Simulation summary

Formula, Space group, Method, SrIn2SnO6–SrAl2SnO6 mixing energy (R-3 endmembers as reference) [meV atom⁻¹]
SrAlInSnO6, R3, DFT-LDA, 20.81